DFT results

Compound, Symmetry, Case, Functional, Remark, Total magnetic moment per atom [Bohr magnetons per atom]
Fe9Se8, "Fm-3m, no. 225", -, GGA-PBEsol, doubtful, 0.8
ReS4Sn, "P2/m, no. 10", in the unit cell of SnReSe4, r2SCAN+rVV10, -, 0.5
GaO3V, "R3c, no. 161", in the unit cell of AlGaO3, HSE, -, 0.4
RuCu5Pd3, Imm2, -, TASK, -, 0.3
Co3Ni3PdPt, "Fmmm, no. 69", -, r²SCAN, -, 1.1
Co2FeNi3, "P4/mmm, no. 123", -, WC, -, 1.3
Br7KMn2, "Cmmm, no. 65", -, DFT-LDA, not the ground state, 0.8
Co2Pt, Cmcm, -, r2SCAN+rVV10, -, 1.4